Calculated properties

Crystal; Symmetry; measured; Method; Remark; E_f [eV/atom]
ordered PtTe0.75S0.25Se; Cm; -; HSE06+D3(BJ); -; -0.5
YAuAl2; Cmcm; -; r²SCAN+SOC; -; -0.8
BeGePAs; I212121; -; HSE06; -; -0.3
BaMgZn2; Amm2; -; MACE-MPA-0 (machine-learned potential); -; -0.1
TiNbW2N4; Pmm2; -; rSCAN; doubtful: it includes the strain energy of another functional's geometry; -1.0
RuPdSi; F-43m; -; LDA; -; -0.4
Ba2Au2In; Immm; -; PBEsol; -; -0.6
PbZn3TeSSe2; Cm; -; PBEsol; -; -0.5
Cu2TiBr6; R-3; -; rVV10; -; -1.0
FeGaGe; F-43m; -; r²SCAN; -; 0.3
Cu3Ni; Pmm2; -; revTPSS; doubtful: it includes the strain energy of another functional's geometry; 0.0
Ti2PtAl3; P3m1; -; r²SCAN+SOC; -; -0.3
Mn2FeOsSi8; I4/mmm; -; LDA; doubtful: it includes the strain energy of another functional's geometry; -0.4
Mg3ZnTe4; P-43m; -; PBEsol; -; -0.7
TiSi2Se6; P-31m; -; HSE06; -; -0.4
Zn7S2Se3Te2; R3m; -; PET-OMAD-S (machine-learned potential); -; -0.6
RbS3Br; R3m; -; LAK; -; -0.5
SiO2; I4/m; SiO2 (phase not stated): formation enthalpy = -911 kJ/mol (298 K, crystalline); HSE06; doubtful: it includes the strain energy of another functional's geometry; -2.7
TiNbCN; P4/mmm; -; PBEsol; -; -1.2
HfNb2TiC4; P2/m; -; PBEsol; -; -0.8
BaZrN2; P4/nmm; -; HSE06; -; -1.4
BaPbSnO4; Cmcm; -; SevenNet-0 (machine-learned potential); -; -1.8
MgAgCu2; P4/mmm; -; HSE06; doubtful: it includes the strain energy of another functional's geometry; -0.1
Ta2WTiC2; Pm; -; r²SCAN; -; -0.6
Co2MnIn; Fm-3m; -; LDA; -; 0.1
AgGaGeO4; I-4; -; PBEsol; -; -1.4
AgIrCu; P4/nmm; -; OFR2; doubtful: it includes the strain energy of another functional's geometry; 0.2
W2V2CN3; Cmmm; -; optPBE-vdW; -; -0.4
SrCa3Te2S2; Cmmm; -; PBEsol; -; -1.8
Nb3MoS8; R3m; -; rMS-RPBEl; doubtful: it includes the strain energy of another functional's geometry; -0.9
SrLa2Se2F4; I4/mmm; -; PBEsol; -; -3.3
ordered AuPSe1.5S0.5; P1; -; rev-vdW-DF2; doubtful: it includes the strain energy of another functional's geometry; 0.0